Relaxed structures from a DFT study of S on Si's site next to interstitial F in Si (Fd-3m)

They can include metastable forms, forms that only their symmetry keeps from distorting, and reference structures, such as a clean host or a free molecule. Many lattices were held, and may come from another functional. Learned potentials proposed many of the starting structures, and made any amorphous part.

A supercell with the defect (1 F, 1 S and 215 Si atoms, net moment 1 μB), relaxed in r2SCAN:
217
Lattice="16.3327 0 0 0 0 16.3327 0 -16.3327 0" pbc="T T T"
Si 0.674 -15.66 0.689
Si 6.12 -15.659 0.688
Si 11.566 -15.65 0.676
Si 3.409 -12.937 0.676
Si 8.848 -12.931 0.678
Si 14.293 -12.933 0.668
Si 0.683 -10.217 0.682
Si 6.129 -10.213 0.673
Si 11.572 -10.207 0.666
Si 3.399 -7.501 0.69
Si 8.846 -7.485 0.671
Si 14.29 -7.489 0.681
Si 0.673 -4.771 0.69
Si 6.115 -4.791 0.71
Si 11.564 -4.762 0.682
Si 3.386 -2.055 0.706
Si 8.842 -2.042 0.683
Si 14.28 -2.045 0.69
Si 4.764 -14.293 2.045
Si 10.211 -14.288 2.037
Si 15.66 -14.288 2.035
Si 2.05 -11.575 2.037
Si 7.49 -11.568 2.036
Si 12.939 -11.563 2.025
Si 4.77 -8.857 2.042
Si 10.216 -8.839 2.025
Si 15.657 -8.848 2.038
Si 2.042 -6.13 2.046
Si 7.491 -6.129 2.05
Si 12.93 -6.122 2.039
Si 10.206 -3.398 2.042
Si 15.647 -3.403 2.047
Si 7.485 -0.682 2.046
Si 12.924 -0.675 2.043
Si 4.76 -3.411 2.058
Si 2.032 -0.684 2.057
Si 3.403 -15.655 3.406
Si 14.309 -15.653 3.384
Si 8.848 -15.649 3.399
Si 0.694 -12.936 3.403
Si 6.127 -12.929 3.399
Si 11.582 -12.924 3.383
Si 3.406 -10.219 3.403
Si 8.854 -10.196 3.383
Si 14.297 -10.208 3.398
Si 0.681 -7.49 3.406
Si 6.123 -7.477 3.392
Si 11.569 -7.479 3.399
Si 3.397 -4.77 3.414
Si 14.287 -4.763 3.407
Si 8.841 -4.749 3.41
Si 0.673 -2.046 3.414
Si 6.121 -2.041 3.408
Si 11.561 -2.038 3.405
Si 12.967 -14.277 4.725
Si 10.225 -11.551 4.735
Si 7.501 -8.814 4.73
Si 2.057 -14.292 4.776
Si 7.494 -14.282 4.759
Si 4.771 -11.572 4.765
Si 15.669 -11.566 4.755
Si 2.051 -8.849 4.76
Si 12.938 -8.838 4.755
Si 4.767 -6.126 4.767
Si 10.211 -6.108 4.759
Si 15.654 -6.122 4.763
Si 2.04 -3.403 4.771
Si 7.485 -3.382 4.781
Si 12.928 -3.394 4.763
Si 4.761 -0.681 4.766
Si 10.206 -0.672 4.766
Si 15.65 -0.677 4.768
Si 0.684 -15.654 6.128
Si 11.626 -15.65 6.067
Si 6.126 -15.649 6.118
Si 8.868 -12.906 6.093
Si 14.31 -12.925 6.113
Si 0.695 -10.211 6.123
Si 6.125 -10.153 6.067
Si 11.578 -10.199 6.115
Si 3.403 -7.487 6.128
Si 8.851 -7.468 6.115
Si 14.294 -7.48 6.124
Si 0.678 -4.764 6.13
Si 6.122 -4.759 6.129
Si 11.563 -4.746 6.128
Si 3.403 -2.041 6.132
Si 14.288 -2.04 6.13
Si 3.432 -12.94 6.154
Si 8.836 -2.004 6.159
Si 10.305 -14.258 7.39
Si 7.51 -11.475 7.394
Si 4.796 -14.32 7.525
Si 15.657 -14.29 7.484
Si 2.055 -11.577 7.491
Si 12.958 -11.551 7.468
Si 4.772 -8.845 7.481
Si 10.224 -8.821 7.47
Si 15.668 -8.841 7.477
Si 2.045 -6.124 7.485
Si 7.486 -6.118 7.485
Si 12.933 -6.107 7.48
Si 4.766 -3.397 7.493
Si 10.196 -3.385 7.494
Si 15.651 -3.399 7.486
Si 2.044 -0.679 7.492
Si 12.928 -0.672 7.485
Si 7.458 -0.635 7.532
Si 8.959 -15.599 8.736
Si 6.146 -12.813 8.731
Si 14.294 -15.651 8.845
Si 0.684 -12.933 8.848
Si 11.602 -12.906 8.827
Si 3.432 -10.231 8.846
Si 8.868 -10.177 8.828
Si 14.311 -10.197 8.84
Si 0.689 -7.489 8.849
Si 6.125 -7.481 8.845
Si 11.578 -7.466 8.841
Si 3.4 -15.671 8.879
Si 3.4 -4.767 8.851
Si 8.84 -4.757 8.851
Si 14.284 -4.751 8.85
Si 0.677 -2.045 8.853
Si 6.103 -2.037 8.881
Si 11.535 -2.005 8.853
S 8.176 -13.564 9.529
Si 2.036 -14.297 10.214
Si 12.937 -14.282 10.2
Si 4.798 -11.594 10.226
Si 15.658 -11.568 10.205
Si 10.302 -11.475 10.187
Si 2.058 -8.858 10.203
Si 7.495 -8.838 10.199
Si 12.965 -8.812 10.191
Si 4.762 -6.129 10.21
Si 10.208 -6.117 10.206
Si 15.642 -6.132 10.203
Si 1.987 -3.458 10.211
Si 7.475 -3.405 10.218
Si 12.914 -3.382 10.205
Si 4.616 -0.819 10.247
Si 15.648 -0.682 10.21
Si 10.167 -0.635 10.233
F 6.884 -15.296 10.723
Si 0.674 -15.66 11.577
Si 11.578 -15.649 11.568
Si 3.413 -12.955 11.572
Si 14.296 -12.929 11.567
Si 8.968 -12.811 11.557
Si 0.69 -10.214 11.566
Si 6.129 -10.197 11.566
Si 11.63 -10.15 11.568
Si 3.402 -7.491 11.571
Si 8.849 -7.481 11.568
Si 14.301 -7.478 11.572
Si 0.648 -4.797 11.581
Si 6.116 -4.772 11.579
Si 11.565 -4.757 11.569
Si 3.301 -2.144 11.615
Si 8.816 -2.035 11.585
Si 14.286 -2.041 11.572
Si 5.879 -15.971 11.799
Si 10.175 -14.319 12.9
Si 15.65 -14.292 12.932
Si 2.055 -11.578 12.923
Si 7.47 -11.591 12.9
Si 12.932 -11.568 12.923
Si 15.655 -8.855 12.925
Si 4.764 -8.847 12.932
Si 10.215 -8.842 12.921
Si 2.03 -6.145 12.935
Si 7.486 -6.128 12.933
Si 12.928 -6.122 12.926
Si 10.202 -3.394 12.925
Si 15.637 -3.411 12.934
Si 12.93 -0.681 12.933
Si 4.721 -14.32 12.975
Si 4.738 -3.443 12.956
Si 2.01 -0.701 12.951
Si 7.45 -0.801 13.056
Si 3.37 -15.685 14.326
Si 8.818 -15.668 14.292
Si 14.288 -15.653 14.293
Si 6.125 -12.955 14.282
Si 0.688 -12.937 14.288
Si 11.543 -12.934 14.262
Si 3.408 -10.216 14.289
Si 8.851 -10.227 14.263
Si 14.295 -10.217 14.29
Si 0.674 -7.501 14.299
Si 6.125 -7.49 14.294
Si 11.567 -7.483 14.29
Si 3.383 -4.797 14.314
Si 8.844 -4.764 14.292
Si 14.281 -4.769 14.298
Si 0.655 -2.056 14.311
Si 11.563 -2.039 14.291
Si 6.084 -2.133 14.379
Si 12.92 -14.287 15.637
Si 4.774 -11.579 15.641
Si 10.205 -11.573 15.64
Si 15.661 -11.573 15.647
Si 7.493 -8.857 15.638
Si 12.935 -8.846 15.643
Si 10.21 -6.121 15.648
Si 10.203 -0.676 15.648
Si 2.029 -14.3 15.667
Si 7.483 -14.296 15.659
Si 2.044 -8.858 15.654
Si 4.761 -6.144 15.667
Si 15.65 -6.129 15.653
Si 7.485 -3.45 15.699
Si 2.033 -3.411 15.663
Si 12.924 -3.401 15.654
Si 4.747 -0.7 15.682
Si 15.637 -0.682 15.664

A supercell with the defect (1 F, 1 S and 63 Si atoms, net moment 1 μB), relaxed in r2SCAN:
65
Lattice="10.8884 0 0 0 0 10.8885 0 -10.8885 0" pbc="T T T"
Si 0.672 -10.207 0.689
Si 3.412 -7.495 0.673
Si 8.955 -7.372 0.682
Si 6.113 -4.757 0.688
Si 0.707 -4.736 0.676
Si 3.319 -2.119 0.726
Si 8.81 -2.021 0.704
Si 5.927 -10.536 0.885
Si 10.169 -8.869 2.026
Si 4.782 -8.847 2.023
Si 2.043 -6.13 2.024
Si 7.48 -6.128 2.021
Si 10.214 -3.383 2.018
Si 4.736 -3.433 2.068
Si 2.023 -0.685 2.055
Si 7.441 -0.806 2.197
Si 3.425 -10.224 3.38
Si 8.811 -10.219 3.415
Si 0.667 -7.496 3.372
Si 6.132 -7.494 3.393
Si 3.38 -4.794 3.423
Si 8.855 -4.758 3.376
Si 0.656 -2.038 3.417
Si 6.074 -2.129 3.496
Si 2.086 -8.834 4.717
Si 10.22 -6.112 4.731
Si 7.482 -8.836 4.773
Si 4.778 -6.131 4.76
Si 2.035 -3.395 4.766
Si 7.509 -3.411 4.784
Si 4.747 -0.688 4.783
Si 10.202 -0.66 4.769
Si 0.733 -10.196 6.069
Si 6.113 -10.207 6.131
Si 3.429 -7.496 6.136
Si 8.857 -7.458 6.1
Si 0.673 -4.756 6.128
Si 6.124 -4.739 6.099
Si 3.383 -2.038 6.147
Si 8.832 -2.002 6.155
Si 10.303 -8.8 7.389
Si 7.501 -6.049 7.423
Si 4.775 -8.869 7.52
Si 2.07 -6.111 7.47
Si 4.783 -3.383 7.478
Si 10.204 -3.37 7.486
Si 2.031 -0.66 7.489
Si 7.467 -0.63 7.529
Si 8.963 -10.145 8.728
Si 6.119 -7.375 8.736
Si 0.703 -7.457 8.833
Si 3.426 -4.759 8.837
Si 8.843 -4.729 8.846
Si 3.386 -10.217 8.878
Si 0.648 -2.003 8.86
Si 6.1 -2.021 8.878
S 8.116 -8.149 9.571
Si 2.03 -8.835 10.209
Si 4.781 -6.13 10.212
Si 10.27 -6.046 10.188
Si 2.026 -3.404 10.183
Si 7.475 -3.384 10.216
Si 4.62 -0.792 10.244
Si 10.161 -0.632 10.225
F 7.066 -10.105 10.693

A supercell with the defect (1 F, 1 S and 63 Si atoms, net moment 1 μB), relaxed in HSE06:
65
Lattice="10.8884 0 0 0 0 10.8885 0 -10.8885 0" pbc="T T T"
Si 0.675 -10.208 0.691
Si 3.412 -7.497 0.675
Si 8.96 -7.37 0.681
Si 6.114 -4.756 0.69
Si 0.707 -4.737 0.676
Si 3.314 -2.123 0.729
Si 8.813 -2.024 0.703
Si 5.916 -10.536 0.882
Si 4.775 -8.85 2.031
Si 10.174 -8.869 2.026
Si 2.044 -6.13 2.024
Si 7.479 -6.129 2.022
Si 10.215 -3.385 2.019
Si 4.737 -3.432 2.069
Si 2.022 -0.687 2.058
Si 7.444 -0.799 2.185
Si 3.42 -10.226 3.387
Si 8.813 -10.219 3.414
Si 0.668 -7.495 3.373
Si 6.131 -7.497 3.393
Si 3.382 -4.795 3.423
Si 8.855 -4.76 3.377
Si 0.655 -2.04 3.419
Si 6.077 -2.122 3.49
Si 2.085 -8.833 4.721
Si 10.221 -6.112 4.733
Si 7.484 -8.837 4.772
Si 4.78 -6.132 4.761
Si 2.036 -3.397 4.767
Si 7.51 -3.406 4.78
Si 4.748 -0.688 4.784
Si 10.202 -0.66 4.77
Si 0.732 -10.196 6.07
Si 6.114 -10.207 6.131
Si 3.432 -7.497 6.14
Si 8.859 -7.461 6.102
Si 0.673 -4.757 6.131
Si 6.126 -4.738 6.097
Si 3.384 -2.04 6.148
Si 8.832 -2.001 6.156
Si 10.302 -8.804 7.393
Si 7.507 -6.047 7.419
Si 4.781 -8.869 7.522
Si 2.071 -6.112 7.473
Si 4.783 -3.386 7.477
Si 10.205 -3.37 7.487
Si 2.033 -0.659 7.488
Si 7.464 -0.632 7.531
Si 8.96 -10.144 8.734
Si 6.13 -7.373 8.736
Si 0.703 -7.461 8.835
Si 3.428 -4.762 8.839
Si 8.845 -4.731 8.847
Si 3.388 -10.219 8.878
Si 0.649 -2.002 8.859
Si 6.099 -2.025 8.878
S 8.132 -8.143 9.565
Si 2.033 -8.836 10.209
Si 4.785 -6.131 10.214
Si 10.273 -6.047 10.187
Si 2.025 -3.405 10.183
Si 7.477 -3.386 10.215
Si 4.614 -0.801 10.245
Si 10.164 -0.632 10.228
F 7.01 -10.071 10.664

A supercell with the defect (1 F, 1 S and 63 Si atoms, net moment 1 μB), relaxed in PBEsol:
65
Lattice="10.8884 0 0 0 0 10.8885 0 -10.8885 0" pbc="T T T"
Si 0.673 -10.212 0.692
Si 3.407 -7.496 0.677
Si 8.954 -7.375 0.683
Si 6.111 -4.756 0.691
Si 0.709 -4.736 0.675
Si 3.317 -2.122 0.731
Si 8.81 -2.023 0.707
Si 5.929 -10.533 0.879
Si 10.169 -8.875 2.03
Si 4.785 -8.843 2.021
Si 2.041 -6.13 2.025
Si 7.476 -6.129 2.024
Si 10.216 -3.383 2.017
Si 4.734 -3.433 2.07
Si 2.024 -0.688 2.059
Si 7.443 -0.804 2.195
Si 3.431 -10.227 3.375
Si 8.809 -10.221 3.419
Si 0.665 -7.497 3.372
Si 6.129 -7.494 3.396
Si 3.378 -4.796 3.425
Si 8.859 -4.76 3.374
Si 0.653 -2.038 3.419
Si 6.07 -2.13 3.496
Si 2.092 -8.833 4.712
Si 10.22 -6.114 4.732
Si 7.481 -8.836 4.776
Si 4.777 -6.13 4.762
Si 2.034 -3.395 4.767
Si 7.515 -3.41 4.781
Si 4.745 -0.689 4.783
Si 10.201 -0.659 4.772
Si 0.736 -10.195 6.066
Si 6.111 -10.21 6.131
Si 3.431 -7.497 6.14
Si 8.856 -7.46 6.103
Si 0.672 -4.758 6.13
Si 6.125 -4.739 6.098
Si 3.381 -2.039 6.15
Si 8.832 -2.001 6.158
Si 10.303 -8.8 7.39
Si 7.505 -6.05 7.425
Si 4.774 -8.874 7.523
Si 2.07 -6.113 7.471
Si 4.784 -3.384 7.476
Si 10.203 -3.372 7.487
Si 2.029 -0.659 7.489
Si 7.463 -0.634 7.532
Si 8.96 -10.146 8.733
Si 6.123 -7.379 8.741
Si 0.7 -7.458 8.835
Si 3.43 -4.762 8.834
Si 8.84 -4.729 8.85
Si 3.382 -10.218 8.879
Si 0.645 -2.002 8.859
Si 6.097 -2.022 8.879
S 8.154 -8.118 9.539
Si 2.027 -8.835 10.211
Si 4.779 -6.132 10.217
Si 10.268 -6.047 10.186
Si 2.028 -3.404 10.177
Si 7.473 -3.384 10.218
Si 4.616 -0.793 10.243
Si 10.159 -0.636 10.229
F 7.065 -10.072 10.667

A supercell with the defect (1 F, 1 S and 63 Si atoms, net moment 1 μB), relaxed in RPBE:
65
Lattice="10.8884 0 0 0 0 10.8885 0 -10.8885 0" pbc="T T T"
Si 0.672 -10.212 0.691
Si 3.408 -7.497 0.676
Si 8.959 -7.37 0.683
Si 6.112 -4.757 0.69
Si 0.711 -4.734 0.676
Si 3.317 -2.122 0.73
Si 8.811 -2.024 0.704
Si 5.912 -10.535 0.899
Si 10.168 -8.873 2.027
Si 4.769 -8.846 2.035
Si 2.041 -6.131 2.024
Si 7.477 -6.131 2.022
Si 10.214 -3.385 2.017
Si 4.735 -3.435 2.069
Si 2.021 -0.689 2.059
Si 7.443 -0.807 2.195
Si 3.42 -10.228 3.385
Si 8.811 -10.221 3.416
Si 0.666 -7.498 3.371
Si 6.129 -7.495 3.395
Si 3.379 -4.797 3.424
Si 8.856 -4.762 3.373
Si 0.654 -2.041 3.419
Si 6.071 -2.131 3.495
Si 2.085 -8.833 4.718
Si 10.221 -6.114 4.73
Si 7.481 -8.838 4.774
Si 4.778 -6.132 4.762
Si 2.035 -3.398 4.767
Si 7.514 -3.41 4.78
Si 4.745 -0.69 4.784
Si 10.201 -0.661 4.77
Si 0.735 -10.197 6.068
Si 6.112 -10.209 6.131
Si 3.431 -7.498 6.138
Si 8.858 -7.46 6.099
Si 0.673 -4.76 6.129
Si 6.124 -4.737 6.096
Si 3.382 -2.041 6.149
Si 8.832 -2.002 6.155
Si 10.305 -8.8 7.387
Si 7.506 -6.046 7.419
Si 4.776 -8.872 7.523
Si 2.072 -6.113 7.471
Si 4.784 -3.385 7.477
Si 10.205 -3.371 7.485
Si 2.031 -0.66 7.489
Si 7.465 -0.636 7.529
Si 8.967 -10.153 8.725
Si 6.121 -7.372 8.734
Si 0.705 -7.46 8.834
Si 3.43 -4.763 8.836
Si 8.845 -4.729 8.846
Si 3.386 -10.219 8.879
Si 0.649 -2.003 8.857
Si 6.1 -2.023 8.878
S 8.154 -8.117 9.536
Si 2.029 -8.839 10.211
Si 4.78 -6.134 10.216
Si 10.274 -6.045 10.185
Si 2.029 -3.404 10.177
Si 7.475 -3.387 10.215
Si 4.619 -0.795 10.244
Si 10.162 -0.638 10.226
F 7.045 -10.035 10.698
